Calculated properties

At the PBE level, orthorhombic TiNbSi4 (110) [F222, No. 22] (6.2 Å slab) (remark: doubtful: it includes the strain energy of another functional's geometry) shows a surface energy of 2.42 J m⁻².
According to PBE, the (100) surface of BaCuCoAs2 [I-4m2] (4.1 Å film) has a surface energy of 0.57 J m⁻².
At the PBE level, orthorhombic ordered Zr0.5Ti0.5O2 (100) [Pmma, No. 51] (3.9 Å slab) (remark: doubtful: it includes the strain energy of another functional's geometry) shows a surface energy of 0.60 J m⁻².
According to r2SCAN, the (001) surface of W2MoSi6 [Immm] (14.5 Å film) (remark: doubtful: it includes the strain energy of another functional's geometry) has a surface energy of 2.90 J m⁻².
According to PBEsol, the (100) surface of Cs5ClBr4 [I4/m] (22.6 Å film) has a surface energy of 0.13 J m⁻².
At the PBE level, tetragonal Co2NiCu (100) [I4/mmm, No. 139] (6.9 Å slab) (remark: doubtful: it includes the strain energy of another functional's geometry) shows a surface energy of 2.08 J m⁻².
According to PBEsol, the (100) surface of ZrHfSe4 [I-4m2] (10.5 Å film) has a surface energy of 0.30 J m⁻².
At the PBE level, zinc-blende hafnium monocarbide (110) (7.1 Å slab) shows a surface energy of 1.96 J m⁻². When HfC (phase not stated) is measured, the mean surface energy is 1.825 J/m² (1773 K, multiphase equilibrium).
According to PET-OMat-S (machine-learned potential), monoclinic IrCoSi2 (100) [P2_1, No. 4] (4.6 Å slab) has a surface energy of 1.58 J m⁻².
At the PBEsol level, hexagonal Si2CGe (11-20) [P6_3mc, No. 186] (6.9 Å slab) shows a surface energy of 0.45 J m⁻².
According to PBE, the (010) surface of Ga3P2As [Imm2] (5.9 Å film) has a surface energy of 0.77 J m⁻².
According to PBEsol, beta-tin silicon (110) (16.9 Å slab) has a surface energy of 1.36 J m⁻². Experimentally, Si (Fd-3m) has a surface energy of 1.81 J/m² (single crystal, (110) face, double cantilever beam).
According to MACE-MPA-0 (machine-learned potential), orthorhombic FeNiB2 (010) [Amm2, No. 38] (5.8 Å slab) has a surface energy of 2.58 J m⁻².
According to AM05, rhombohedral ordered ZnS0.2Se0.4Te0.4 (11-20) [R3m, No. 160] (6.1 Å slab) (remark: doubtful: it includes the strain energy of another functional's geometry) has a surface energy of 0.35 J m⁻².
According to LDA, beta-TaNO (001) (10.1 Å slab) has a surface energy of 2.15 J m⁻².
At the PBE level, the (010) surface of Ta2O5 [Cmmm] (13.0 Å film) (remark: doubtful: it includes the strain energy of another functional's geometry) shows a surface energy of 0.55 J m⁻².